trigonal ScZrCoNi2ZnSb3 in P3m1, No. 156 was studied in r2SCAN+rVV10, where its calculated density equals 7.59 g/cm^3, its decomposition energy (negative if stable) equals 48 meV per atom, its cohesive energy per atom equals 4.52 eV/atom and its density of states at the Fermi level equals 0.26 per eV per atom.